Calculated properties

According to r²SCAN, substitutional nitrogen (N_O) near the interface in an amorphous SiO2-on-InGaZnO4 stack, both layers amorphous (a-SiO2 side, 5.5 Å from interface 1, site with 2 Si nearest neighbors) (remark: one site in one model; a metastable level in HSE06; not converged with the cell's size; the same calculation in HSE06 missed its lab check) has a +2/+1 CTL referenced to the VBM of amorphous InGaZnO4 of 0.73 eV.